trigonal Al3NiCoIr (P3m1); DFT (PBEsol); DOS near EF (about ±0.4 eV) 0.569 states/eV per atom; spin polarization near EF -0.09 %; largest local spin magnetic moment μ_spin 0.029 μ_B
TiNi6Ge6 (P6/mmm); r2SCAN meta-GGA; DOS near EF (about ±0.4 eV) 0.551 states/eV per atom; spin polarization near EF -3.56 %; largest local spin magnetic moment μ_spin 0.699 μ_B
La8AsP3Te4 (R-3m), neutral As-on-Te antisite (site 2 of 2), 32-atom cell; optPBE-vdW; DOS near EF (about ±0.4 eV) 0.440 states/eV per atom
monoclinic AlGaNAs (Cm), point defect B_{Ga} (next to 3 N), site fraction 1/9; DFT-LDA; DOS near EF (about ±0.4 eV) 0.059 states/eV per atom
tetragonal Al3NiPtCo (P4/mmm), point defect Pd_{Ni}, site fraction 1/8; DFT (PBEsol); DOS near EF (about ±0.4 eV) 0.447 states/eV per atom
tetragonal Co8TaTi3 (P-4m2); r2SCAN meta-GGA (remark: doubtful); DOS near EF (about ±0.4 eV) 1.121 states/eV per atom; spin polarization near EF -17.64 %; largest local spin magnetic moment μ_spin 1.511 μ_B
ZrTiSe4 (P2/m); HLE17; DOS near EF (about ±0.4 eV) 0.217 states/eV per atom
monoclinic Al5Mg7Sr (Cm), neutral point defect Mg_{Al} (12-fold site), supercell size: 26 atoms; HSE06 hybrid DFT; DOS near EF (about ±0.4 eV) 0.333 states/eV per atom
rock-salt InP (Fm-3m), Hf substituting for In, 25% Hf; WC; DOS near EF (about ±0.4 eV) 0.294 states/eV per atom
tetragonal NiFeCaSi2 (I-4m2), point defect Zn_{Fe}, site fraction 1/5; HSE06 hybrid DFT; DOS near EF (about ±0.4 eV) 0.299 states/eV per atom
orthorhombic Ni2PtMn2Pd2 (Amm2); DFT (PBEsol) (remark: not the ground state); DOS near EF (about ±0.4 eV) 1.129 states/eV per atom; spin polarization near EF -15.27 %; largest local spin magnetic moment μ_spin 3.792 μ_B; Pd2Pt3Ni2–Pd2Mn3Ni2 mixing energy (I4mm endmembers as reference) -98.04 meV/atom
trigonal Pt3TiSe8 (P-3m1); rMS-RPBEl (remark: doubtful: the average over energy may be far from the value at the Fermi level itself, and can even change the other way); DOS near EF (about ±0.4 eV) 0.227 states/eV per atom
rhombohedral MoTa3S7Se (R3m), neutral point defect v_{S} (site 4 of 7), supercell size: 36 atoms; r2SCAN+D3(BJ); DOS near EF (about ±0.4 eV) 0.427 states/eV per atom
tetragonal TaHfSe (P4/nmm), point defect W_{Ta}, site fraction 1/8; HSE06+D3(BJ); DOS near EF (about ±0.4 eV) 0.369 states/eV per atom
tetragonal Al2Ir2Mn3Ti (P-4m2); TASK (remark: doubtful); DOS near EF (about ±0.4 eV) 0.572 states/eV per atom; spin polarization near EF -35.36 %; largest local spin magnetic moment μ_spin 3.802 μ_B
Cu2Al3 (P-3m1), Zn substituting for Al (6-fold site), 1 in 18; r2SCAN meta-GGA; DOS near EF (about ±0.4 eV) 0.231 states/eV per atom